First-principles data

Crystal; Space group; Case; Functional; Remark; Result
Fr2AgTlI6; Fm-3m; Cd substituting for Tl, 1 in 4; SCAN+rVV10; doubtful; DOS near EF (about ±0.4 eV) 0.456 states/eV per atom
L12 FePd₃; No. 221; point defect Au_{Pd}, 1 in 24; mTASK; -; "DOS near EF (about ±0.4 eV) 0.574 states/eV per atom; spin polarization ratio near the Fermi energy -34.57 %; max. atomic spin moment ms 3.741 μB"
CaYSe₂F; No. 129; point defect Y_{Ca}×, 30-atom cell; PBEsol; -; DOS near EF (about ±0.4 eV) 0.051 states/eV per atom
In₆Se₃S₂; No. 12; -; r²SCAN; -; DOS near EF (about ±0.4 eV) 0.197 states/eV per atom
CuSnSb₂; No. 122; point defect V_{Sb}×, 32-atom cell; PBEsol; -; DOS near EF (about ±0.4 eV) 0.516 states/eV per atom
Y₈BTe₄S₃; No. 166; point defect V_{Te}× (site 1 of 2), 32-atom cell; PBEsol; -; DOS near EF (about ±0.4 eV) 0.413 states/eV per atom
In₄Al₂N₅As; No. 8; point defect Ga_{Al} (4-fold site), 1 in 6; r2SCAN-L; -; DOS near EF (about ±0.4 eV) 0.067 states/eV per atom
RuIr₃; No. 139; point defect Pt_{Ir} (site 2 of 2), 1 in 24; PBEsol; -; DOS near EF (about ±0.4 eV) 0.897 states/eV per atom
WPO₅; No. 15; -; r2SCAN+SOC; doubtful: it relaxed to a cell whose proportions differ from the given one's by over 8%; DOS near EF (about ±0.4 eV) 0.379 states/eV per atom
Y₄Cu₂ZnGa; No. 166; point defect Pb_{Ga}, 1 in 4; r2SCAN+SOC; -; DOS near EF (about ±0.4 eV) 0.682 states/eV per atom
Fe₅Co₃B₈; No. 6; point defect V_{Co}× (site 2 of 3), 32-atom cell; r²SCAN; -; "DOS near EF (about ±0.4 eV) 0.500 states/eV per atom; spin polarization ratio near the Fermi energy -24.30 %; net spin magnetic moment per cell 16.29 μB; max. atomic spin moment ms 2.072 μB"
PtNi5Al6; Cmmm; neutral C interstitial, 36-atom cell; r2SCAN+rVV10; -; DOS near EF (about ±0.4 eV) 0.353 states/eV per atom
HfCo₂NiSi₅; No. 156; point defect Sn_{Si} (site 5 of 5), 1 in 20; r2SCAN+rVV10; -; DOS near EF (about ±0.4 eV) 0.351 states/eV per atom
Sc3Co2Pd; P4/mmm; Zn substituting for Co, 1 in 8; PBEsol; -; "DOS near EF (about ±0.4 eV) 0.596 states/eV per atom; spin polarization ratio near the Fermi energy 4.52 %; max. atomic spin moment ms 0.552 μB"
Hf₃ZrSb₂As₂; No. 156; point defect V_{Hf}× (site 3 of 3), 32-atom cell; HSE06; -; DOS near EF (about ±0.4 eV) 0.346 states/eV per atom
MoZn₃; No. 221; point defect Cᵢ×, 32-atom cell; SOGGA11; -; DOS near EF (about ±0.4 eV) 0.378 states/eV per atom
RuZn₃Cd₃; No. 12; -; HSE06; -; "DOS near EF (about ±0.4 eV) 0.321 states/eV per atom; enthalpy of mixing ΔH_mix from the Fm3̄m end members RuZn₆ and RuCd₆ 64.22 meV per atom"
BaZn₃Ga₄; No. 123; point defect V_{Ga}×, 32-atom cell; SG4; -; DOS near EF (about ±0.4 eV) 0.434 states/eV per atom
Ta₂NiPtSi₂; No. 115; -; r²SCAN; -; DOS near EF (about ±0.4 eV) 0.829 states/eV per atom
HfTi2N4; Cmcm; -; BEEF-vdW; -; DOS near EF (about ±0.4 eV) 0.089 states/eV per atom
Ti₂Ir₂NiCuAl₂; No. 115; point defect Ir_{Ti}×, 32-atom cell; r2SCAN+rVV10; -; DOS near EF (about ±0.4 eV) 0.574 states/eV per atom
1T'-TaTe₂; No. 12; point defect Hf_{Ta} (site 1 of 2), 1 in 9; TM; -; DOS near EF (about ±0.4 eV) 0.425 states/eV per atom
TaMo₃; No. 123; point defect V_{Mo}× (site 3 of 4), 32-atom cell; HISS; -; DOS near EF (about ±0.4 eV) 0.482 states/eV per atom
CoNi2Ga6; P-3m1; neutral Co-on-Ni antisite, 36-atom cell; HSE06; -; DOS near EF (about ±0.4 eV) 0.364 states/eV per atom
2H-NbSe₂; No. 194; point defect Te_{Nb}, 1 in 8; rev-vdW-DF2; -; DOS near EF (about ±0.4 eV) 0.616 states/eV per atom
Y5Ir3; Cc; neutral Ir vacancy (10-fold site), 32-atom cell; r²SCAN; -; DOS near EF (about ±0.4 eV) 0.724 states/eV per atom
Zr₄NbCN₄; No. 160; -; HSE06; -; DOS near EF (about ±0.4 eV) 0.305 states/eV per atom
Rh3Ga5; P-1; -; mBEEF; -; DOS near EF (about ±0.4 eV) 0.272 states/eV per atom
TiAuZnGa; No. 2; -; LDA; -; DOS near EF (about ±0.4 eV) 0.566 states/eV per atom
Ba₄Cu₄P₂SbAs; No. 44; -; PBEsol; -; "DOS near EF (about ±0.4 eV) 0.261 states/eV per atom; enthalpy of mixing ΔH_mix from the P6̄m2 end members Ba₂Cu₂PAs and Ba₂Cu₂PSb 1.556 meV per atom"
Nb₆SnSe₈; No. 147; point defect Br_{Se} (6-fold site), 1 in 16; r²SCAN; doubtful: the average over energy may be far from the value at the Fermi level itself, and can even change the other way; DOS near EF (about ±0.4 eV) 0.268 states/eV per atom
Sc₄GeAsTe₂; No. 10; point defect V_{Ge}×, 32-atom cell; LDA; -; DOS near EF (about ±0.4 eV) 0.452 states/eV per atom